Calculated properties

orthorhombic FrHgCmSe3 [Cmcm, No. 63]; r²SCAN+rVV10 shifted to the HSE06 gap; refractive index at long wavelengths 2.47; electronic permittivity 6.09; refractive index at 589 nm 2.71; birefringence at long wavelengths 0.196; birefringence at 589 nm 0.279; onset of direct absorption at 1 per μm 2.30 eV